Relaxed structures from a DFT study of interstitial N at the threading screw (c-type) dislocation in GaN (P63mc)

They can include metastable forms and reference structures, such as a clean host or a free molecule. Learned potentials proposed many of the starting structures, and made any amorphous part.

The defect in the dipole's cell (Ga336N337, charge +1), relaxed in r2SCAN:
673
Lattice="17.5781 -19.2567 2.5678 20.6375 19.2567 -2.5087 0 0 10.3674" pbc="T T T"
N 15.38 13.284 -1.405
N 16.97 10.523 -1.347
N 23.312 10.57 -1.3
N 24.89 13.338 -1.291
N 20.14 10.55 -1.246
N 18.54 13.312 -1.198
N 21.714 13.33 -1.165
N 20.098 16.09 -0.957
N 23.279 16.101 -0.995
Ga 13.753 8.678 -0.926
Ga 26.526 8.737 -0.871
Ga 15.349 11.432 -0.811
Ga 15.352 5.936 -0.665
Ga 24.927 6.003 -0.657
Ga 16.947 8.689 -0.69
Ga 23.33 8.736 -0.659
Ga 24.923 11.486 -0.727
Ga 20.139 8.714 -0.599
Ga 18.536 11.454 -0.626
Ga 21.728 11.475 -0.598
Ga 16.929 14.203 -0.587
Ga 18.551 5.954 -0.512
Ga 21.743 5.975 -0.507
Ga 20.12 14.216 -0.468
Ga 23.315 14.229 -0.512
N 4.235 3.237 -0.253
Ga 16.968 3.204 -0.332
Ga 20.164 3.217 -0.279
Ga 23.349 3.238 -0.336
Ga 18.503 16.962 -0.255
Ga 21.691 16.97 -0.232
Ga 12.204 0.459 0.015
Ga 15.402 0.463 -0.013
Ga 18.601 0.466 0
Ga 21.805 0.48 0.007
Ga 25.025 0.518 -0.029
N 32.738 3.242 0.045
N 7.488 3.223 0.055
N 9.261 0.387 0.231
Ga 2.616 2.289 0.229
Ga 5.818 2.285 0.35
Ga 23.417 -2.26 0.379
Ga 34.402 2.282 0.394
Ga 13.834 -2.279 0.481
N 9.05 5.938 0.496
N 31.21 6.009 0.517
Ga 26.624 -2.238 0.625
N 10.62 8.687 0.687
Ga 24.993 -5.016 0.776
N 8.945 -3.135 0.777
N 10.739 3.204 0.801
N 29.417 3.402 0.8
N 29.651 8.762 0.761
N 7.427 -5.913 0.924
Ga 12.247 -5.013 0.912
Ga 10.635 -2.237 0.937
Ga 9.047 2.38 0.866
Ga 31.123 2.565 0.899
Ga 7.389 5.023 0.868
Ga 32.861 5.075 0.877
N 12.224 5.931 0.963
N 28.009 6.053 0.964
N 13.795 8.68 1.029
Ga 26.566 -7.806 1.073
N 31.367 -3.189 1.131
Ga 8.983 7.764 1.143
N 26.465 8.771 1.084
N 15.392 11.424 1.142
Ga 10.651 -7.756 1.152
Ga 28.158 -5.034 1.178
N 24.888 11.516 1.228
N 5.805 -3.155 1.314
N 15.378 5.908 1.291
N 24.892 5.976 1.297
N 16.968 8.676 1.264
N 23.307 8.733 1.294
N 18.551 11.46 1.327
Ga 29.74 -7.819 1.435
Ga 9.062 -4.972 1.367
N 13.808 3.128 1.431
N 26.469 3.2 1.373
Ga 10.583 5.012 1.384
Ga 29.647 5.169 1.395
N 18.559 5.926 1.443
N 21.733 5.949 1.447
N 20.139 8.705 1.355
N 21.719 11.487 1.355
N 16.972 14.217 1.366
N 23.299 14.263 1.442
Ga 7.476 -7.756 1.509
N 34.5 -3.168 1.5
Ga 12.165 7.77 1.528
N 20.13 14.24 1.485
Ga 29.745 -2.233 1.565
N 16.984 3.157 1.625
N 23.338 3.185 1.62
Ga 28.092 7.869 1.577
Ga 13.759 10.515 1.635
Ga 31.328 -5.069 1.671
N 7.157 -0.365 1.66
N 20.166 3.174 1.676
Ga 26.513 10.599 1.728
N 18.538 16.997 1.699
N 21.702 17.007 1.722
Ga 5.871 -5.021 1.786
N 1 -0.403 1.847
N 4.15 -0.385 1.802
N 32.809 -0.35 1.838
N 28.257 0.39 1.771
Ga 26.516 5.094 1.846
Ga 15.352 7.768 1.831
Ga 15.376 13.233 1.826
Ga 7.392 -2.246 1.887
N 36.031 -0.403 1.908
N 15.428 0.39 1.943
N 25.027 0.409 1.931
Ga 28.102 2.38 1.943
Ga 13.756 5.016 1.86
Ga 24.924 7.833 1.863
Ga 16.955 10.512 1.883
Ga 23.329 10.572 1.93
Ga 24.921 13.335 1.938
N 12.258 0.285 1.97
N 18.612 0.413 1.955
N 21.81 0.42 1.963
Ga 12.234 2.214 2.047
Ga 18.549 7.782 1.993
Ga 21.739 7.807 2.004
Ga 20.14 10.544 1.984
Ga 18.543 13.279 2.03
Ga 32.89 -2.291 2.13
N 29.513 -0.305 2.102
Ga 16.957 5.032 2.091
Ga 23.337 5.065 2.093
Ga 21.728 13.308 2.065
Ga 4.239 -2.274 2.184
N 2.604 2.353 2.184
Ga 20.151 5.047 2.162
Ga 23.313 16.065 2.232
N 15.355 -16.031 2.313
N 18.587 -16.024 2.25
N 17.03 -2.336 2.275
N 20.227 -2.327 2.256
N 23.435 -2.325 2.335
Ga 8.803 0.343 2.307
Ga 15.389 2.282 2.311
Ga 24.938 2.318 2.287
N 5.795 2.38 2.299
N 34.413 2.36 2.35
Ga 20.121 16.043 2.27
N 13.845 -2.359 2.432
Ga 18.575 2.295 2.392
Ga 21.76 2.306 2.394
N 16.988 -13.289 2.507
N 20.203 -13.287 2.509
N 18.623 -5.069 2.482
N 21.822 -5.063 2.528
N 18.605 -10.548 2.606
N 17.015 -7.808 2.631
N 20.216 -7.806 2.613
N 15.426 -5.075 2.585
N 26.67 -2.341 2.595
Ga 2.587 0.464 2.584
Ga 5.708 0.475 2.581
N 13.782 -13.273 2.668
N 23.419 -13.297 2.687
N 15.402 -10.543 2.691
N 21.813 -10.549 2.68
N 23.416 -7.805 2.749
N 25.019 -5.054 2.73
Ga 13.855 -0.458 2.749
Ga 17.021 -0.454 2.695
Ga 20.205 -0.447 2.695
Ga 23.401 -0.433 2.717
Ga 34.453 0.458 2.671
Ga 37.635 0.457 2.66
Ga 31.31 0.571 2.683
Ga 16.989 -16.97 2.8
N 13.816 -7.804 2.801
Ga 26.6 -0.425 2.753
N 8.961 2.269 2.824
N 31.194 2.47 2.806
N 7.417 5.054 2.821
N 32.838 5.11 2.831
N 25.014 -10.564 2.91
N 12.2 -10.516 2.926
N 12.236 -5.081 2.863
N 10.682 -2.417 2.897
N 26.601 -7.818 3.027
Ga 18.627 -3.2 2.974
Ga 21.815 -3.191 3.007
Ga 4.193 3.21 2.973
Ga 15.404 -14.221 3.134
Ga 18.597 -14.22 3.06
Ga 21.785 -14.224 3.144
N 10.611 -7.753 3.109
N 28.203 -5.087 3.132
Ga 15.453 -3.205 3.066
Ga 10.719 -0.531 3.103
N 9.029 7.754 3.1
Ga 17.012 -11.467 3.241
Ga 20.198 -11.467 3.238
Ga 17.033 -5.956 3.203
Ga 20.214 -5.952 3.178
Ga 25.011 -3.174 3.179
Ga 15.433 -8.709 3.346
Ga 18.615 -8.711 3.256
Ga 21.796 -8.711 3.318
Ga 23.394 -5.948 3.303
N 9.009 -4.979 3.327
Ga 7.372 3.174 3.267
Ga 32.891 3.244 3.27
N 10.627 4.962 3.345
N 29.619 5.107 3.349
Ga 23.379 -11.478 3.397
Ga 13.827 -11.448 3.401
N 29.786 -7.819 3.391
Ga 13.858 -5.962 3.387
Ga 12.306 -3.231 3.365
Ga 24.97 -8.728 3.53
N 7.429 -7.734 3.466
N 29.927 -2.506 3.498
N 12.206 7.739 3.485
N 28.06 7.834 3.534
Ga 12.241 -8.682 3.581
Ga 26.552 -5.976 3.592
N 31.418 -5.111 3.618
N 13.792 10.511 3.591
Ga 10.649 -11.424 3.709
Ga 10.657 -5.916 3.732
N 5.838 -4.968 3.744
Ga 28.18 -3.264 3.692
Ga 8.977 5.911 3.72
Ga 31.292 5.988 3.749
N 26.482 10.588 3.684
N 7.424 -2.164 3.845
N 13.801 4.977 3.818
N 26.467 5.068 3.803
N 15.382 7.752 3.786
N 24.895 7.819 3.818
N 16.969 10.523 3.836
N 15.379 13.282 3.777
Ga 9.062 -8.664 3.917
Ga 28.149 -8.735 3.859
N 27.961 2.287 3.873
Ga 29.623 3.286 3.943
N 18.559 7.772 3.946
Ga 10.571 8.677 3.914
N 20.14 10.549 3.938
N 23.31 10.572 3.885
N 24.888 13.343 3.894
Ga 29.751 -5.996 4.02
Ga 9.078 -3.153 3.981
N 12.246 2.173 3.991
Ga 10.565 3.128 3.993
N 16.976 5.005 4.046
N 23.313 5.042 4.047
N 21.729 7.795 3.957
Ga 29.701 8.75 3.989
N 18.545 13.304 3.984
N 21.715 13.329 4.019
N 32.987 -2.276 4.071
N 4.245 -2.226 4.139
N 20.149 5.023 4.115
Ga 7.475 -5.911 4.152
Ga 29.73 -0.725 4.156
N 24.88 2.281 4.239
Ga 12.156 5.916 4.191
Ga 28.098 6.02 4.214
N 20.104 16.085 4.227
N 23.281 16.102 4.189
N 15.392 2.243 4.265
N 18.571 2.261 4.346
N 21.739 2.272 4.348
Ga 13.752 8.678 4.257
Ga 26.514 8.757 4.318
Ga 31.407 -3.335 4.372
Ga 15.347 11.43 4.372
Ga 5.89 -3.165 4.539
N 2.632 0.503 4.537
N 5.841 0.536 4.513
Ga 15.35 5.937 4.518
Ga 24.917 6.007 4.526
Ga 16.945 8.689 4.493
Ga 23.325 8.739 4.525
Ga 24.919 11.493 4.459
N 34.489 0.49 4.621
N 37.66 0.495 4.614
Ga 26.485 3.286 4.601
Ga 20.137 8.714 4.585
Ga 18.537 11.45 4.558
Ga 21.727 11.475 4.586
Ga 16.935 14.188 4.597
Ga 34.527 -3.243 4.724
N 13.785 -0.506 4.705
N 16.992 -0.49 4.65
N 20.178 -0.482 4.65
N 23.337 -0.477 4.673
N 26.419 -0.478 4.709
N 31.302 0.387 4.664
Ga 13.749 3.191 4.653
Ga 18.547 5.956 4.672
Ga 21.736 5.98 4.677
Ga 20.121 14.213 4.716
Ga 23.314 14.231 4.673
N 16.985 -16.912 4.756
Ga 23.327 3.247 4.846
N 18.611 -3.224 4.929
Ga 7.502 -0.399 4.899
Ga 28.009 0.542 4.914
N 4.241 3.238 4.93
Ga 16.962 3.206 4.852
Ga 20.151 3.222 4.905
Ga 18.508 16.952 4.929
N 18.594 -14.173 5.014
N 15.401 -3.226 5.022
N 21.814 -3.223 4.963
Ga 32.908 -0.523 5.039
Ga 4.249 -0.445 5.035
Ga 21.693 16.969 4.952
N 15.393 -14.173 5.089
N 21.792 -14.169 5.097
N 20.218 -5.964 5.132
N 25.017 -3.225 5.138
Ga 1.046 -0.458 5.076
Ga 36.078 -0.473 5.133
N 10.464 -0.402 5.085
N 17.002 -11.438 5.194
N 20.204 -11.439 5.191
N 18.611 -8.701 5.209
N 17.011 -5.962 5.157
Ga 12.201 0.46 5.2
Ga 15.395 0.464 5.171
Ga 18.582 0.468 5.184
Ga 21.754 0.482 5.193
Ga 24.892 0.52 5.178
N 7.491 3.223 5.239
N 32.845 3.243 5.206
N 15.406 -8.695 5.301
N 21.814 -8.708 5.272
N 13.8 -5.951 5.344
N 23.421 -5.97 5.259
N 12.17 -3.196 5.328
N 23.405 -11.458 5.351
N 13.802 -11.426 5.356
N 9.261 0.388 5.415
Ga 2.625 2.289 5.413
Ga 15.406 -16.052 5.534
Ga 18.59 -16.048 5.477
N 12.2 -8.683 5.538
N 25.008 -8.735 5.486
N 26.604 -5.988 5.549
Ga 17.016 -2.282 5.504
Ga 20.203 -2.278 5.484
Ga 5.822 2.284 5.534
N 28.201 -3.227 5.647
Ga 23.384 -2.265 5.556
Ga 34.471 2.265 5.577
Ga 17.007 -13.297 5.735
Ga 20.188 -13.297 5.738
N 10.606 -11.432 5.666
N 10.591 -5.918 5.692
Ga 18.616 -5.032 5.712
Ga 13.831 -2.279 5.665
N 9.051 5.936 5.679
N 31.243 5.98 5.704
Ga 18.606 -10.542 5.836
N 28.195 -8.746 5.816
Ga 20.205 -7.788 5.843
Ga 15.432 -5.031 5.815
Ga 21.8 -5.032 5.756
Ga 26.542 -2.242 5.789
Ga 31.298 2.272 5.811
Ga 13.833 -13.279 5.898
Ga 23.371 -13.311 5.913
Ga 15.426 -10.534 5.922
Ga 21.79 -10.548 5.909
N 9.018 -8.675 5.873
Ga 17.022 -7.785 5.862
N 29.612 3.229 5.876
N 10.619 8.682 5.87
N 29.661 8.745 5.944
Ga 13.837 -7.777 6.033
Ga 23.388 -7.796 5.977
N 29.787 -5.978 5.977
Ga 24.974 -5.031 5.958
N 8.944 -3.133 5.961
N 10.74 3.203 5.985
Ga 24.973 -10.572 6.137
N 7.426 -5.908 6.108
Ga 12.246 -5.011 6.096
Ga 10.635 -2.236 6.121
Ga 9.049 2.38 6.051
Ga 7.39 5.022 6.052
Ga 32.885 5.039 6.068
N 12.225 5.929 6.147
Ga 12.241 -10.52 6.156
N 28.082 5.977 6.167
N 13.795 8.677 6.213
Ga 26.557 -7.817 6.253
Ga 10.651 -7.75 6.337
N 31.369 -3.19 6.306
Ga 8.982 7.761 6.327
N 26.489 8.744 6.273
N 15.393 11.417 6.325
Ga 28.127 -5.067 6.352
N 16.969 8.674 6.447
N 24.896 11.507 6.413
N 5.805 -3.152 6.498
N 26.508 3.195 6.55
N 15.379 5.907 6.475
N 24.91 5.968 6.48
N 20.142 8.704 6.539
N 23.315 8.729 6.479
N 18.552 11.459 6.512
N 21.721 11.486 6.539
Ga 29.737 -7.822 6.617
Ga 9.061 -4.97 6.551
Ga 29.662 -2.326 6.627
N 13.808 3.127 6.615
Ga 10.584 5.011 6.568
Ga 29.732 5.035 6.562
N 18.562 5.925 6.627
N 21.739 5.948 6.632
N 16.967 14.214 6.552
N 23.299 14.261 6.627
Ga 7.474 -7.75 6.693
N 34.516 -3.193 6.682
Ga 12.165 7.767 6.712
N 20.127 14.242 6.67
Ga 31.323 -5.073 6.849
N 7.158 -0.363 6.845
N 16.985 3.157 6.809
N 23.351 3.186 6.804
Ga 28.121 7.824 6.761
Ga 13.758 10.51 6.82
N 28.194 0.398 6.895
N 20.17 3.174 6.861
Ga 26.522 10.582 6.912
N 18.519 16.998 6.884
N 21.694 17.008 6.907
Ga 5.87 -5.018 6.97
N 1.008 -0.405 7.032
N 4.153 -0.384 6.986
N 32.904 -0.435 6.999
Ga 28.162 2.358 7.041
Ga 13.757 5.015 7.044
Ga 26.536 5.081 7.03
Ga 15.352 7.766 7.015
Ga 24.932 7.826 7.047
Ga 15.375 13.223 7.011
Ga 7.392 -2.245 7.071
N 36.053 -0.415 7.094
N 15.426 0.39 7.128
N 18.608 0.414 7.141
N 24.994 0.423 7.144
Ga 16.956 10.509 7.068
Ga 23.332 10.569 7.114
Ga 24.923 13.33 7.122
N 12.257 0.284 7.155
N 21.798 0.423 7.153
Ga 12.235 2.213 7.232
Ga 18.551 7.781 7.177
Ga 21.743 7.806 7.189
Ga 20.141 10.544 7.169
Ga 18.541 13.28 7.215
Ga 21.727 13.308 7.249
Ga 32.905 -2.335 7.307
N 29.398 -0.317 7.27
Ga 16.959 5.032 7.276
Ga 20.155 5.047 7.346
Ga 23.347 5.065 7.278
N 18.603 -16.021 7.432
Ga 4.24 -2.272 7.368
N 20.22 -2.325 7.44
N 2.61 2.354 7.369
Ga 23.309 16.066 7.416
N 15.395 -16.024 7.491
N 17.027 -2.336 7.459
N 23.418 -2.319 7.517
Ga 8.804 0.344 7.492
Ga 15.391 2.282 7.495
Ga 24.959 2.328 7.476
N 34.449 2.332 7.538
N 5.798 2.382 7.483
Ga 20.11 16.047 7.454
N 13.844 -2.36 7.616
Ga 18.577 2.296 7.577
Ga 21.768 2.309 7.578
N 16.997 -13.285 7.69
N 20.207 -13.285 7.693
N 18.62 -5.068 7.666
N 21.816 -5.062 7.712
Ga 31.361 0.453 7.689
N 18.607 -10.547 7.79
N 17.014 -7.808 7.815
N 20.215 -7.806 7.797
N 15.425 -5.076 7.769
N 26.632 -2.324 7.771
Ga 2.59 0.465 7.769
Ga 5.71 0.476 7.766
Ga 37.643 0.455 7.843
N 31.302 2.313 7.767
N 13.794 -13.277 7.855
N 23.42 -13.299 7.871
N 15.404 -10.544 7.875
N 21.813 -10.55 7.864
N 23.413 -7.806 7.933
N 25.009 -5.054 7.916
Ga 13.854 -0.459 7.934
Ga 17.02 -0.454 7.88
Ga 20.202 -0.445 7.882
Ga 23.392 -0.429 7.908
Ga 26.595 -0.399 7.924
Ga 34.473 0.434 7.856
Ga 17.012 -16.971 7.984
N 13.815 -7.806 7.986
N 12.235 -5.083 8.048
N 8.963 2.27 8.008
N 7.418 5.056 8.005
N 32.847 5.058 8.024
N 25.011 -10.57 8.093
N 12.203 -10.524 8.112
N 10.68 -2.418 8.081
Ga 18.603 -14.219 8.244
N 26.59 -7.836 8.209
Ga 15.451 -3.206 8.25
Ga 18.624 -3.199 8.158
Ga 21.808 -3.19 8.191
Ga 4.195 3.211 8.157
Ga 15.418 -14.221 8.317
Ga 21.787 -14.225 8.328
N 10.611 -7.758 8.294
N 28.167 -5.14 8.307
Ga 10.719 -0.532 8.287
N 9.029 7.756 8.284
Ga 17.015 -11.466 8.425
Ga 20.198 -11.467 8.422
Ga 18.614 -8.71 8.44
Ga 17.032 -5.956 8.387
Ga 20.211 -5.952 8.362
Ga 24.99 -3.171 8.359
Ga 32.864 3.172 8.422
Ga 15.432 -8.711 8.531
Ga 21.794 -8.712 8.502
Ga 23.386 -5.949 8.487
N 9.009 -4.981 8.512
Ga 12.305 -3.233 8.549
Ga 7.374 3.175 8.452
N 10.628 4.963 8.53
N 29.668 4.959 8.523
Ga 13.83 -11.455 8.586
Ga 23.377 -11.481 8.582
N 29.783 -7.83 8.573
Ga 13.857 -5.964 8.571
N 29.851 -2.702 8.561
Ga 24.962 -8.738 8.716
N 7.433 -7.742 8.65
N 12.207 7.739 8.67
N 28.08 7.792 8.714
Ga 12.241 -8.689 8.766
Ga 26.526 -6.004 8.783
N 31.412 -5.134 8.798
N 13.794 10.511 8.775
Ga 10.655 -11.448 8.894
Ga 10.656 -5.92 8.916
N 5.839 -4.971 8.928
Ga 28.084 -3.337 8.864
Ga 8.978 5.913 8.904
Ga 31.286 5.945 8.923
N 26.489 10.573 8.866
Ga 28.145 -8.742 9.043
N 7.423 -2.165 9.03
N 27.976 2.298 8.989
N 13.803 4.977 9.002
N 26.474 5.06 8.982
N 15.384 7.751 8.97
N 24.9 7.813 9
Ga 9.065 -8.677 9.101
Ga 29.702 -0.976 9.095
N 18.562 7.771 9.13
N 21.733 7.793 9.141
Ga 10.572 8.679 9.098
Ga 29.74 -6.011 9.202
Ga 9.077 -3.155 9.165
N 12.248 2.173 9.176
Ga 10.567 3.129 9.178
Ga 29.731 3.085 9.161
N 16.979 5.003 9.23
N 23.324 5.035 9.231
Ga 29.705 8.734 9.172
Ga 7.475 -5.916 9.335
N 32.947 -2.296 9.26
N 4.242 -2.227 9.324
N 20.155 5.019 9.299
N 15.397 2.242 9.449
N 24.918 2.282 9.426
Ga 12.157 5.916 9.375
Ga 28.133 5.961 9.377
N 18.58 2.26 9.53
N 21.759 2.269 9.531
Ga 31.385 -3.376 9.571
N 31.17 0.057 9.597
Ga 5.887 -3.166 9.722
N 2.623 0.503 9.722
N 5.836 0.535 9.698
N 17.005 -0.489 9.835
N 20.213 -0.479 9.838
N 34.425 0.484 9.816
N 37.636 0.494 9.799
Ga 13.752 3.19 9.837
Ga 26.522 3.29 9.778
N 16.997 -16.915 9.942
Ga 34.509 -3.245 9.91
N 13.79 -0.506 9.89
N 23.433 -0.469 9.864
N 26.719 -0.416 9.88
N 18.621 -3.221 10.114
N 21.839 -3.213 10.149
Ga 7.499 -0.4 10.083
N 18.597 -14.173 10.198
N 15.406 -3.226 10.206
Ga 4.243 -0.444 10.219
Ga 28.253 0.782 10.196
N 30.332 1.129 10.164
N 15.399 -14.181 10.273
N 21.795 -14.168 10.282
N 17.014 -5.961 10.342
N 20.225 -5.959 10.317
N 25.069 -3.193 10.324
Ga 1.032 -0.456 10.259
Ga 32.867 -0.541 10.25
Ga 36.048 -0.468 10.318
N 10.465 -0.403 10.268
N 17.003 -11.44 10.379
N 20.206 -11.437 10.375
N 18.613 -8.7 10.393
N 23.435 -5.957 10.444
N 23.407 -11.455 10.536
N 13.801 -11.441 10.54
N 15.406 -8.699 10.485
N 21.819 -8.703 10.456
N 13.801 -5.954 10.528
N 12.172 -3.197 10.512
Ga 15.413 -16.059 10.721
Ga 18.594 -16.048 10.662
N 12.199 -8.693 10.722
N 25.014 -8.728 10.672
N 26.623 -5.972 10.741
Ga 17.023 -2.282 10.688
Ga 20.218 -2.277 10.668
N 10.607 -11.463 10.85
N 28.277 -3.192 10.831
Ga 17.008 -13.299 10.919
Ga 20.19 -13.295 10.922
N 10.591 -5.923 10.876
Ga 18.62 -5.031 10.896
Ga 21.81 -5.026 10.941
Ga 18.606 -10.541 11.02
N 28.197 -8.744 11
Ga 17.022 -7.786 11.046
Ga 20.208 -7.785 11.027
Ga 15.433 -5.032 10.999
Ga 13.829 -13.299 11.078
Ga 23.373 -13.309 11.098
Ga 15.423 -10.541 11.104
Ga 21.792 -10.545 11.093
N 9.02 -8.688 11.057
Ga 13.835 -7.781 11.216
Ga 23.393 -7.788 11.162
N 29.795 -5.978 11.159
Ga 24.976 -10.567 11.322
Ga 12.238 -10.534 11.338
